Rb3OBr (Pm-3m, no. 221) / r²SCAN+SOC (remark: The undoped crystal's own electrons and holes change the coefficient by 10 μV/K or more up to 10¹⁸ per cm³ at 600 K and up to 10¹⁹ at 900 K, and the second set's often at heavier doping and lower temperature too. Those values, of which some even have their sign reversed, hang on the gap, and on giving electrons and holes the same relaxation time. r2SCAN usually makes a gap too narrow. HSE06 gives these bands a gap of 1.61 eV) / intrinsic charge-carrier density (ni, 600 K) 3.9e+16 per cm³ / intrinsic charge-carrier density (ni, 900 K) 1.1e+18 per cm³
ScTaCo2Sb2 (Pmn21, no. 31) / r²SCAN+SOC (remark: The undoped crystal's own electrons and holes change the coefficient by 10 μV/K or more up to 10¹⁹ per cm³ at 900 K, and the second set's often at heavier doping and lower temperature too. Those values hang on the gap, and on giving electrons and holes the same relaxation time. HSE06 gives these bands a gap of 1.21 eV) / intrinsic charge-carrier density (ni, 600 K) 2.7e+16 per cm³ / intrinsic charge-carrier density (ni, 900 K) 1.3e+18 per cm³
HgGaSbTe (R3m, no. 160) / r²SCAN+SOC (remark: The undoped crystal's own electrons and holes change the coefficient by 10 μV/K or more up to 10¹⁸ per cm³ at 300 K, up to 10¹⁹ at 600 K and up to 10²⁰ at 900 K, and the second set's often at heavier doping and lower temperature too. Those values, of which some even have their sign reversed, hang on the gap, and on giving electrons and holes the same relaxation time. r2SCAN can close a real gap. HSE06 gives these bands a gap of 0.01 eV) / intrinsic charge-carrier density (ni, 300 K) 7.3e+17 per cm³ / intrinsic charge-carrier density (ni, 600 K) 3.4e+18 per cm³ / intrinsic charge-carrier density (ni, 900 K) 9.7e+18 per cm³
YNbPd2Sn2 (Pmn21, no. 31) / HSE06+SOC / intrinsic charge-carrier density (ni, 300 K) 6.7e+14 per cm³ / intrinsic charge-carrier density (ni, 600 K) 5.3e+17 per cm³ / intrinsic charge-carrier density (ni, 900 K) 7.1e+18 per cm³
CuPtRhS4 (Imma, no. 74) / r²SCAN+SOC (remark: The undoped crystal's own electrons and holes change the coefficient by 10 μV/K or more up to 10¹⁹ per cm³ at 600 K and up to 10²⁰ at 900 K, and the second set's often at heavier doping and lower temperature too. Those values, of which some even have their sign reversed, hang on the gap, and on giving electrons and holes the same relaxation time. r2SCAN usually makes a gap too narrow. HSE06 gives these bands a gap of 1.32 eV) / intrinsic charge-carrier density (ni, 600 K) 6.8e+17 per cm³ / intrinsic charge-carrier density (ni, 900 K) 1.1e+19 per cm³
BiScSe3 (R3m, no. 160) / r²SCAN+SOC (remark: The undoped crystal's own electrons and holes change the coefficient by 10 μV/K or more up to 10¹⁸ per cm³ at 600 K and up to 10¹⁹ at 900 K, and the second set's often at heavier doping and lower temperature too. Those values hang on the gap, and on giving electrons and holes the same relaxation time. r2SCAN usually makes a gap too narrow. HSE06 gives these bands a gap of 0.65 eV) / intrinsic charge-carrier density (ni, 300 K) 3.7e+14 per cm³ / intrinsic charge-carrier density (ni, 600 K) 1.8e+17 per cm³ / intrinsic charge-carrier density (ni, 900 K) 2.1e+18 per cm³
In4AsP3 (Amm2) / r²SCAN+SOC (remark: The undoped crystal's own electrons and holes change the coefficient by 10 μV/K or more up to 10¹⁸ per cm³ at 900 K, and the second set's often at heavier doping and lower temperature too. Those values hang on the gap, and on giving electrons and holes the same relaxation time. r2SCAN usually makes a gap too narrow. HSE06 gives these bands a gap of 1.06 eV) / intrinsic charge-carrier density (ni, 600 K) 5.6e+15 per cm³ / intrinsic charge-carrier density (ni, 900 K) 1.4e+17 per cm³
NaPt3O4 (Pm-3n, no. 223) / r²SCAN+SOC (remark: The undoped crystal's own electrons and holes change the coefficient by 10 μV/K or more up to 10²¹ per cm³ at 300 K, up to 10²¹ at 600 K and up to 10²¹ at 900 K, and the second set's often at heavier doping and lower temperature too. Those values hang on the overlap, and on giving electrons and holes the same relaxation time. r2SCAN can close a real gap) / intrinsic charge-carrier density (ni, 300 K) 3.2e+21 per cm³ / intrinsic charge-carrier density (ni, 600 K) 3.2e+21 per cm³ / intrinsic charge-carrier density (ni, 900 K) 3.3e+21 per cm³
Cu2Al2TeSe3 (C2, no. 5) / r²SCAN+SOC / intrinsic charge-carrier density (ni, 900 K) 9.5e+15 per cm³
BiTeS (C2/m, no. 12) / HSE06+SOC / intrinsic charge-carrier density (ni, 300 K) 1.9e+19 per cm³ / intrinsic charge-carrier density (ni, 600 K) 3.5e+19 per cm³ / intrinsic charge-carrier density (ni, 900 K) 6.4e+19 per cm³
BaSrAg2As2 (P-3m1, no. 164) / r²SCAN+SOC (remark: The undoped crystal's own electrons and holes change the coefficient by 10 μV/K or more up to 10¹⁸ per cm³ at 600 K and up to 10¹⁹ at 900 K, and the second set's often at heavier doping and lower temperature too. Those values hang on the gap, and on giving electrons and holes the same relaxation time. r2SCAN usually makes a gap too narrow. HSE06 gives these bands a gap of 0.52 eV) / intrinsic charge-carrier density (ni, 300 K) 6.7e+15 per cm³ / intrinsic charge-carrier density (ni, 600 K) 8.7e+17 per cm³ / intrinsic charge-carrier density (ni, 900 K) 6.6e+18 per cm³
L12 YAl3 / HSE06+SOC / intrinsic charge-carrier density (ni, 300 K) 5.5e+21 per cm³ / intrinsic charge-carrier density (ni, 600 K) 5.5e+21 per cm³ / intrinsic charge-carrier density (ni, 900 K) 5.5e+21 per cm³
CaLa2Te4 (I-42d, no. 122) / r²SCAN+SOC / intrinsic charge-carrier density (ni, 600 K) 2e+14 per cm³ / intrinsic charge-carrier density (ni, 900 K) 3.9e+16 per cm³
Ag3SnP7 (P21/m, no. 11) / r²SCAN+SOC (remark: The undoped crystal's own electrons and holes change the coefficient by 10 μV/K or more up to 10¹⁸ per cm³ at 600 K and up to 10¹⁹ at 900 K, and the second set's often at heavier doping and lower temperature too. Those values hang on the gap, and on giving electrons and holes the same relaxation time. r2SCAN usually makes a gap too narrow. HSE06 gives these bands a gap of 1.09 eV) / intrinsic charge-carrier density (ni, 600 K) 8.9e+16 per cm³ / intrinsic charge-carrier density (ni, 900 K) 1.9e+18 per cm³
Cd2Si2AsP3 (C2) / r²SCAN+SOC / intrinsic charge-carrier density (ni, 900 K) 4.3e+15 per cm³
Sr3SiO (Imma, no. 74) / r²SCAN+SOC (remark: The undoped crystal's own electrons and holes change the coefficient by 10 μV/K or more up to 10¹⁸ per cm³ at 600 K and up to 10¹⁹ at 900 K, and the second set's often at heavier doping and lower temperature too. Those values hang on the gap, and on giving electrons and holes the same relaxation time. r2SCAN usually makes a gap too narrow. HSE06 gives these bands a gap of 0.58 eV) / intrinsic charge-carrier density (ni, 300 K) 2.9e+15 per cm³ / intrinsic charge-carrier density (ni, 600 K) 4.7e+17 per cm³ / intrinsic charge-carrier density (ni, 900 K) 3.8e+18 per cm³
AgAuCl4 (C2/c, no. 15) / r²SCAN+SOC (remark: The undoped crystal's own electrons and holes change the coefficient by 10 μV/K or more up to 10¹⁸ per cm³ at 600 K and up to 10¹⁹ at 900 K, and the second set's often at heavier doping and lower temperature too. Those values, of which some even have their sign reversed, hang on the gap, and on giving electrons and holes the same relaxation time. r2SCAN usually makes a gap too narrow. HSE06 gives these bands a gap of 1.83 eV) / intrinsic charge-carrier density (ni, 600 K) 1.6e+17 per cm³ / intrinsic charge-carrier density (ni, 900 K) 4.6e+18 per cm³
Ag3PSe4 (Pmn21, no. 31) / HSE06+SOC / intrinsic charge-carrier density (ni, 900 K) 1.1e+16 per cm³
ZnGa4As4S (R3m, no. 160) / HSE06+SOC / intrinsic charge-carrier density (ni, 900 K) 3.4e+15 per cm³
ilmenite-type CuVO3 (R-3) / HSE06+SOC / intrinsic charge-carrier density (ni, 900 K) 4.6e+17 per cm³
BiTe2 (C2/m, no. 12) / r²SCAN+SOC (remark: The undoped crystal's own electrons and holes change the coefficient by 10 μV/K or more up to 10¹⁹ per cm³ at 300 K, up to 10¹⁹ at 600 K and up to 10²⁰ at 900 K, and the second set's often at heavier doping and lower temperature too. Those values hang on the gap, and on giving electrons and holes the same relaxation time. r2SCAN usually makes a gap too narrow. HSE06 gives these bands a gap of 0.15 eV) / intrinsic charge-carrier density (ni, 300 K) 1.1e+18 per cm³ / intrinsic charge-carrier density (ni, 600 K) 8.6e+18 per cm³ / intrinsic charge-carrier density (ni, 900 K) 3.3e+19 per cm³
cubic Ca3AsN / r²SCAN+SOC (remark: The undoped crystal's own electrons and holes change the coefficient by 10 μV/K or more up to 10¹⁸ per cm³ at 900 K, and the second set's often at heavier doping and lower temperature too. Those values hang on the gap, and on giving electrons and holes the same relaxation time. r2SCAN usually makes a gap too narrow. HSE06 gives these bands a gap of 1.44 eV) / intrinsic charge-carrier density (ni, 600 K) 1.6e+15 per cm³ / intrinsic charge-carrier density (ni, 900 K) 9.3e+16 per cm³
ZnSnSbAs (Cc, no. 9) / r²SCAN+SOC (remark: The undoped crystal's own electrons and holes change the coefficient by 10 μV/K or more up to 10¹⁸ per cm³ at 300 K, up to 10¹⁹ at 600 K and up to 10¹⁹ at 900 K, and the second set's often at heavier doping and lower temperature too. Those values, of which some even have their sign reversed, hang on the gap, and on giving electrons and holes the same relaxation time. r2SCAN usually makes a gap too narrow. HSE06 gives these bands a gap of 0.45 eV) / intrinsic charge-carrier density (ni, 300 K) 7.6e+16 per cm³ / intrinsic charge-carrier density (ni, 600 K) 8.7e+17 per cm³ / intrinsic charge-carrier density (ni, 900 K) 4.4e+18 per cm³
CuGaTeS (Cc) / r²SCAN+SOC (remark: The undoped crystal's own electrons and holes change the coefficient by 10 μV/K or more up to 10¹⁸ per cm³ at 900 K, and the second set's often at heavier doping and lower temperature too. Those values hang on the gap, and on giving electrons and holes the same relaxation time. r2SCAN usually makes a gap too narrow. HSE06 gives these bands a gap of 1.55 eV) / intrinsic charge-carrier density (ni, 600 K) 2.5e+15 per cm³ / intrinsic charge-carrier density (ni, 900 K) 1.2e+17 per cm³